DFT results

Task: estimate the HSE06 ΔSCF on r²SCAN+rVV10 geometries result for a Cl atom (in Cl3Zr; bonded to Zr; one of 2 alike) of the adsorbed product of the step O-H* + ZrCl4 → O-ZrCl3* + HCl on amorphous HfO2 surface at a coverage of 6.7 OH per nm² (coverage 0.84 per nm²) (remark: not checked against measurements; one small patch, and a learned potential made the glass; the product may have lower forms).
Answer: Cl 2p3/2 core-level shift (CLS) from the line of Cl bound to Zr in gas-phase ZrCl4 -2.94 eV